transition-state theory on HSE06-D3(BJ)//r2SCAN+rVV10 run on amorphous HfO2 with 6.7 OH/nm², reaction O-H* + HfCpCl3 → O-HfCl3* + CpH (HfCpCl3 = trichloro(cyclopentadienyl)hafnium) at a full inhibitor layer of aniline (bound by aniline + OH* → C6H6N* + H2O; 4.2 per nm²), surface cell area 1.19 nm², p = 10 Pa (remark: not checked against measurements; a surface atom is drawn up, over an unknown barrier; from a constrained structure, not a true saddle; one patch of a glass that a learned potential made; the final products' energy is unknown; the inhibitors move aside, over an unknown barrier; with estimated vibrations) finished: log10 of the net rate per site in s⁻¹, ignoring competing reactions (150 °C) = -39.7, log10 of the net rate per site in s⁻¹, ignoring competing reactions (250 °C) = -32.5, log10 of the net rate per site in s⁻¹, ignoring competing reactions (350 °C) = -27.5
transition-state theory on r2SCAN+rVV10 run on bare Cu(111), reaction AlHMe2 → AlHMe* + Me* (AlHMe2 = hydridodimethylaluminium) at a full inhibitor layer of butanethiol (bound by BuSH → C4H9S* + ½ H2; 6.1 per nm²), 1.48 nm² cell, gas at 10 Pa (remark: not checked against measurements; from a constrained structure, not a true saddle; the inhibitors move aside, over an unknown barrier; the product can fall back, so it assumes a further step that takes 1 s; the top may be a constrained point on the way into the layer; with estimated vibrations) finished: log10 of the net rate per site in s⁻¹, ignoring competing reactions (150 °C) = -21.1, log10 of the net rate per site in s⁻¹, ignoring competing reactions (250 °C) = -19.4, log10 of the net rate per site in s⁻¹, ignoring competing reactions (350 °C) = -18.2